Formula  Symmetry  System  Method  Result
Co3AuSn2 intermetallic  P-3m1, No. 164  ferromagnetic (11-20) sheets with alternating magnetization  PBEsol  magnetic moment 0.00 μ_B/atom
GaGdO3 (gallium gadolinium oxide)  Cmcm, No. 63  -  HSE06  magnetic moment 1.40 μ_B/atom
wurtzite-stannite Ag2HgSnSe4  -  uniaxial [001] strain of +1%  HSE06  calculated minimum vertical band gap 0.457 eV
Hf3GeO  Cmcm, No. 63  uniaxial [100] strain of +1.2%  PET-OMAD-S (machine-learned potential)  atomic volume 15.8 Å3/atom